* 4H-SiC, B_Si–O_C complex, 4H polytype, charge +1, on the Si site with 4 C at 1.88 to 1.89 Å and the C site with 4 Si at 1.88 to 1.90 Å, atom: B with 3 C at 1.63 Å, part of the defect: HSE06 ΔSCF on r²SCAN geometries (remark: such values missed their lab check, which had only other elements) core-level B 1s binding-energy shift (relative to B on Si's site at charge -1) 1.39 eV
* h-BN on monolayer WSe2, B atom (bonded to 3 N at 1.44 Å; 5.1 Å into the h-BN from the interface) in a stack: r²SCAN ΔSCF on HSE06+D3(BJ) geometries (remark: atoms' shifts narrowly missed their lab check; one small model of the interface) core-level B 1s binding-energy shift (relative to the mean line inside the h-BN) 0.00 eV
* α-cristobalite SiO2(101) with 4.9 single silanols per nm², B atom (bonded to 3 Cl, and to O of the surface) of intact adsorbed BCl3, coverage 0.61 per nm²: r²SCAN ΔSCF on r²SCAN+rVV10 geometries (remark: not checked against measurements) core-level B 1s binding-energy shift (relative to B bonded to 3 Cl in gaseous BCl3) -1.04 eV, initial-state part of the B 1s shift (relative to B bonded to 3 Cl in gaseous BCl3) -0.25 eV, final-state (screening) part of the B 1s shift (relative to B bonded to 3 Cl in gaseous BCl3) -0.79 eV
* a-InGaZnO4 (6.9 OH/nm²), B atom (in B2H5; bonded to 3 H and B, and to O of the surface) of reacted B2H6 (split into B2H5 (on O) and H (on Ga)), coverage 0.86 per nm²: PBEsol ΔSCF on r²SCAN+rVV10 geometries (remark: not checked against measurements; one small patch, and a learned potential made the glass; the surface is metastable, as it has a lower form; other products may be lower) core-level B 1s binding-energy shift (relative to B bonded to 4 H and B in gaseous B2H6) -0.37 eV
* h-BN (P6_3/mmc), V_B–V_N complex, at the measured lattice, charge 0, atom: B with 3 N at 1.45 to 1.54 Å, 2.1 Å from the defect: r²SCAN ΔSCF (remark: such values missed their lab check, which had only other elements) core-level B 1s binding-energy shift (relative to the perfect crystal) 0.85 eV, initial-state part of the B 1s shift (relative to the perfect crystal) 1.16 eV, final-state (screening) part of the B 1s shift (relative to the perfect crystal) -0.31 eV
* diamond cubic Si (Fd-3m), B on Si's site next to interstitial Li, charge 0, atom: B with 4 Si at 2.09 to 2.13 Å and 1 Li at 2.20 Å, part of the defect: r²SCAN ΔSCF (remark: such values missed their lab check, which had only other elements; one k-point can split like atoms by about 0.3 eV) core-level B 1s binding-energy shift (relative to B on Si's site at charge -1) 0.65 eV, initial-state part of the B 1s shift (relative to B on Si's site at charge -1) 0.67 eV, final-state (screening) part of the B 1s shift (relative to B on Si's site at charge -1) -0.02 eV
* a-Al2O3 (7.2 OH/nm²), B atom (bonded to 3 C, and to O of the surface) of intact adsorbed BMe3, coverage 0.90 per nm²: PBEsol ΔSCF on r²SCAN+rVV10 geometries (remark: not checked against measurements; one small patch, and a learned potential made the glass; the surface is metastable, as it has a lower form) core-level B 1s binding-energy shift (relative to B bonded to 3 C in gaseous BMe3) -2.12 eV
* β-Si3N4 (P63/m), B on Si's site next to a vacancy of N, charge +2, on the N site with 3 Si at 1.73 Å, atom: B with 3 N at 1.47 to 1.50 Å, part of the defect: PBEsol ΔSCF on r²SCAN geometries (remark: such values missed their lab check, which had only other elements) core-level B 1s binding-energy shift (relative to B on Si's site at charge -1) 1.21 eV
* wurtzite AlN (P63mc), B on Al's site next to a vacancy of N, charge +3, atom: B with 3 N at 1.52 to 1.53 Å, part of the defect: HSE06 ΔSCF on r²SCAN geometries (remark: such values missed their lab check, which had only other elements) core-level B 1s binding-energy shift (relative to B on Al's site at charge 0) 1.42 eV
* hydroxylated monoclinic HfO2(-111), with 2.3 terminal OH and 2.3 bridging OH per nm², B atom (bonded to 4 H and B; one of 2 alike) of intact adsorbed B2H6, coverage 0.76 per nm²: HSE06 ΔSCF on r²SCAN+rVV10 geometries (remark: not checked against measurements; at best metastable, as a reacted form is lower) core-level B 1s binding-energy shift (relative to B bonded to 4 H and B in gaseous B2H6) -1.16 eV
* zinc-blende Si0.5Ge0.5, point defect B_Si, an ordered alloy, charge -1, atom: B with 4 Ge at 2.14 to 2.15 Å, part of the defect: HSE06 ΔSCF on r²SCAN geometries (remark: such values missed their lab check, which had only other elements; metastable, as the same atoms form a lower defect; one k-point can split like atoms by about 0.3 eV) core-level B 1s binding-energy shift (relative to B on Ge's site at charge -1) 0.41 eV
* Ru(0001), with a quarter layer of O in hcp hollows (2×2), B atom (bonded to 4 H and B) of intact adsorbed B2H6, coverage 0.99 per nm²: RPBE ΔSCF on r²SCAN+rVV10 geometries (remark: not checked against measurements; at best metastable, as a reacted form is lower) core-level B 1s binding-energy shift (relative to B bonded to 4 H and B in gaseous B2H6, after adding the adsorbate-free surface's work function) -2.56 eV
* bare C54-TiSi2(001), B atom (bonded to 3 F, and to Si of the surface) of intact adsorbed BF3, coverage 0.64 per nm²: r²SCAN ΔSCF on r²SCAN+rVV10 geometries (remark: not checked against measurements; the thin slab distorts; the surface is metastable, as it has a lower form) core-level B 1s binding-energy shift (relative to B bonded to 3 F in gaseous BF3, after adding the adsorbate-free surface's work function) -6.70 eV, initial-state part of the B 1s shift (relative to B bonded to 3 F in gaseous BF3, after adding the adsorbate-free surface's work function) -2.00 eV, final-state (screening) part of the B 1s shift (relative to B bonded to 3 F in gaseous BF3, after adding the adsorbate-free surface's work function) -4.70 eV
* cubic BAs (F-43m), vacancy of B, charge -3, atom: B with 4 As at 2.05 to 2.08 Å, 3.4 Å from the defect: r²SCAN ΔSCF (remark: such values missed their lab check, which had only other elements) core-level B 1s binding-energy shift (relative to the perfect crystal) -1.31 eV, initial-state part of the B 1s shift (relative to the perfect crystal) -1.29 eV, final-state (screening) part of the B 1s shift (relative to the perfect crystal) -0.02 eV
* clean (110) surface of molybdenum, B atom (in BH2; bonded to 2 H, and to 4 Mo of the surface) of the adsorbed product of the step BH3 → BH2* + H*, coverage 0.89 per nm²: RPBE ΔSCF on r²SCAN+rVV10 geometries (remark: not checked against measurements; the product may have lower forms) core-level B 1s binding-energy shift (relative to B bonded to 3 H in gaseous BH3, after adding the adsorbate-free surface's work function) -5.25 eV
* clean TiN(100), B atom (bonded to 3 F, and to N of the surface) of intact adsorbed BF3, coverage 0.86 per nm²: PBEsol ΔSCF on r²SCAN+rVV10 geometries (remark: not checked against measurements) core-level B 1s binding-energy shift (relative to B bonded to 3 F in gaseous BF3, after adding the adsorbate-free surface's work function) -5.65 eV